When the etch step *Ga + *AsH2 + HF(g) → *Ga-F + AsH3(g) (HF turning AsH2 into AsH3; once the site has reacted with 2 HF) on bare GaAs(110) (1.35 nm² cell) is calculated with RPBE//r²SCAN+rVV10 (remark: not checked against measurements), the E_ads = E(surface + reactant) − E(surface) − E(reactant) is 0.11 eV, the reaction energy from separated reactants to separated products is 0.19 eV, the net energy change from separated reactants to separated products at the best site located is -0.33 eV and the reaction energy ΔEr (free reactants to adsorbed products, desorption excluded) is -0.09 eV.

When the band of the rock of CH3 bonded to Si (the 3rd highest in wavenumber of 3 such; one mode per cell) at the reacting site before the step SiMe3* → SiMe2* + Me* (earlier: SiMe3(NMe2) dissociates at its bond to NMe2) on clean Al(111) (1.1 nm² surface cell) is calculated with r²SCAN+rVV10 (remark: not checked against measurements), the out-of-plane IR intensity per cell is 0.1 km/mol.

When Ge on the Al site complexed with F on the O site in corundum (Al2O3) (charge +1, spin 1/2, about C1 symmetry, nucleus: Ge with 5 O at 1.88 to 2.13 Å, part of the defect and with the most spin) is calculated with PBEsol on HSE06 geometries (remark: this charge is never the stable one), the CQ(⁷³Ge) is 15.0 MHz and the Voronoi spin population of the atom is 0.408 electrons.

When the Ge–F bond-breaking reaction of Ge(OH)3-F with H3PO4 in water (1 M etchant, 3 more waters treated explicitly, associative channel) is calculated with LC-ωPBE-D3(BJ)/SMD//B3LYP-D4 (remark: this method missed its lab check), the effective activation Gibbs energy at 25 °C (maximum rise above the lowest preceding minimum, reactants included) is 43.0 kJ mol⁻¹ and the log10(k_Eyring/s⁻¹) per bond at 25 °C with 1 mol/L etchant is 5.3.

When gallium-doped ZrO2 in the polar Pca2_1 phase, Ga on 6.25% of cation sites with compensating V_O on 1.56% of O sites (lattice-matched to the polar phase's (001) plane under 0% biaxial strain, own minimum-energy orientation, cation disorder from a single Zr30Ga2O63 SQS) is calculated with HSE06 on r²SCAN+rVV10 geometries (remark: not checked against measurements), the calculated electronic band gap (counting any defect levels) is 5.14 eV.

When a near-interfacial V_O center in the SiO2 (amorphous)/β-Ga2O3(-201) stack (at a depth of 4.2 Å in amorphous SiO2 from interface 2, 2-fold coordinated by Si) is calculated with HSE (remark: one site in one model; this method missed its lab check; includes rebonding), the vertical level above valence band of β-Ga2O3 (charge +1 to +2) is 1.00 eV, the E_relax after vertical transition (+1 → +2) is 2.15 eV and the mass-weighted atomic displacement on charge capture or emission, ΔQ (+2/+1) is 10.5 amu^½ Å.

We ran PBEsol ΔSCF on r²SCAN geometries on Al on Ti's site next to F on O's site in tetragonal SrTiO3 (space group I4/mcm) (charge 0, on the O site with 2 Ti at 1.96 Å and 4 Sr at 2.76 Å, atom: F with 1 Al at 1.95 Å, 1 Ti at 2.21 Å and 4 Sr at 2.71 to 2.84 Å, part of the defect) (remark: such values missed their lab check, which had only other elements) and found that its F 1s binding energy minus that of fluorine substituting for oxygen in charge state +1 is 0.17 eV.

When a wurtzite Al0.67Sc0.33N(0001) capacitor with short-circuited Mo(110) electrodes (8 cation planes thick, ordered alloy with zigzag chains of the rarer cation, bcc Mo strained to fit the film, abrupt single-domain model, with 1/3 H added for each outermost cation at its top interface, polarized away from the top interface) is calculated with r²SCAN+rVV10 (remark: not checked against measurements; includes any change in the interface's reconstruction), the change in total energy upon H addition to the stoichiometric interface, vs. H2 at 0 K, uncorrected is -0.04 eV per H added.

We ran r²SCAN on a Ga atom (bonded to 4 O; 3.45 Å from the defect) at interstitial H (charge -1; as a hydroxyl; nearest metals Zn at 2.3 Å, Zn at 2.4 Å, In at 2.4 Å, Zn at 2.5 Å and Ga at 3.3 Å) in In-Ga-Zn oxide (amorphous, 2:1:2 metal atomic ratio) (remark: not checked against measurements; a learned potential made the glass; it may ionize in a larger cell; metals trap two of the electrons, and in HSE06 such forms are almost never as stable as charge +1; without the cell's charged background, about 0.2 eV higher per unit of positive charge; with the core hole its sign may differ) and found that its Ga 1s binding energy shift without final-state effects, relative to the Ga average in the defect-free film is -0.49 eV and its ΔEB(Ga 1s, initial state) with respect to the same site in the defect-free cell is 0.12 eV.

When an N atom (bonded to 3 Si, and to Co of the surface) of intact adsorbed trisilylamine on clean Co(0001) (surface concentration Γ = 1.19 nm⁻²) is calculated with PBEsol ΔSCF on r²SCAN+rVV10 geometries (remark: its lab check passed, but had no case like this; at best metastable, as a reacted form is lower), the BE(N 1s) relative to the Fermi edge with single-line experimental calibration is 397.46 eV.

When the transition state for the abstraction channel leading to Al(C2H4)(C2H5)2 + CHF3 in the gas-phase reaction of Al(C2H5)3 with CF3 (S = 1/2 pathway) is calculated with ωB97X-D3(BJ), the C···H separation in the bond undergoing cleavage is 1.25 Å, the Mayer bond order of the breaking C–H bond is 0.67, the forming C–H bond length is 1.49 Å and the Mayer bond order of the incipient C···H bond is 0.37.

We ran G0W0@ωB97X-D3(BJ)//ωB97X-D3(BJ) on gaseous IrCp(CO)(CNMe) (name: carbonyl(cyclopentadienyl)(methyl isocyanide)iridium) (remark: not checked against measurements) and found that its electron binding energy of occupied level 1, numbered downward from the highest with degenerate levels taken together is 6.7 eV, its electron binding energy of occupied level 2, numbered downward from the highest with degenerate levels taken together is 7.5 eV, its electron binding energy of occupied level 3, numbered downward from the highest with degenerate levels taken together is 8.4 eV, its electron binding energy of occupied level 4, numbered downward from the highest with degenerate levels taken together is 9.1 eV, its electron binding energy of occupied level 5, numbered downward from the highest with degenerate levels taken together is 9.5 eV and its electron binding energy of occupied level 6, numbered downward from the highest with degenerate levels taken together is 10.2 eV.